Crystal	Space group	Case	Theory	Remark	²⁷Al quadrupolar coupling constant [MHz]	net spin within the atom's Voronoi cell [electrons]
alpha-Al2O3	R-3c	Si on Al's site next to Si on Al's site, charge -1, spin 1/2, about C3 symmetry, nucleus: Al with 6 O at 1.84 to 2.01 Å, 4.37 Å from the atom with the most spin, mean of 3 alike	PBEsol on HSE06 geometries	this charge is never the stable one	2.97	0.003
AlN	-	substitutional Au on the Al site, charge +1, spin 3/2, about C3v symmetry, nucleus: Al with 4 N at 1.88 to 1.89 Å, 3.14 Å from the atom with the most spin, mean of 3 alike	PBEsol on HSE06 geometries	-	3.45	0.007